hexagonal Pt-Ni compound PtNi5 [P-6m2, hexagonal], +0.75% biaxial strain parallel to (0001)
functional: DFT (r2SCAN)
remark: doubtful: the run may have ended in a false, metastable or unconverged electronic or spin state; without LO-TO splitting
highest Γ-point phonon frequency: 265 cm-1